Calculated properties

Crystal & Symmetry & Case & Functional & Remark & Enthalpy of formation [eV per atom] \\
\hline
Ru5Co intermetallic & Pmmm & - & SevenNet-0 (machine-learned potential) & - & 0.08 \\
C4H5NO4S & P-1 & - & r2SCAN+D3(BJ) & doubtful: it includes the strain energy of another functional's geometry & -0.55 \\
CoGaGe (cobalt gallium germanide) & P4/nmm & - & PBEsol & - & -0.27 \\
MgAu2SiS2Se2 & C2 & - & PBEsol & - & -0.48 \\
PbSnSTe & I-4m2 & - & LDA & doubtful: it includes the strain energy of another functional's geometry & -0.36 \\
Ni2CuAl4 intermetallic & C2/m & - & PBEsol & - & -0.28 \\
AlGa3TeSeS2 & P1 & ordered P1 structure with 0% unlike-atom pairs & r2SCAN+D3(BJ) & - & -0.67 \\
Ba2Bi2O5 & P21/c & - & SevenNet-l3i5 (machine-learned potential) & - & -1.91 \\
ZrZn2Sb (zirconium zinc antimonide) & I-4m2 & - & RPA@r2SCAN & doubtful: it includes the strain energy of another functional's geometry & -0.38 \\
MnLa2C2 & I4/mmm & - & MACE-MPA-0 (machine-learned potential) & - & -0.07 \\
Ba2ZnWO6 (barium zinc tungsten oxide) & Fm-3m & - & PBEsol & - & -2.52 \\
W3NbSe8 (tungsten niobium selenide) & P-6m2 & - & HSE06+D3(BJ) & doubtful: it includes the strain energy of another functional's geometry & -0.69 \\
Ag3AuIn8 intermetallic & I4/m & - & r²SCAN & - & -0.08 \\
BaSr4La intermetallic & Amm2 & - & r2SCAN+SOC & doubtful: it includes the strain energy of another functional's geometry & 0.11 \\
KSrHgSb (potassium strontium mercury antimonide) & P-43m & - & SCAN & - & -0.76 \\
C7H4I2O & P21 & - & LDA & doubtful: it includes the strain energy of another functional's geometry & -0.07 \\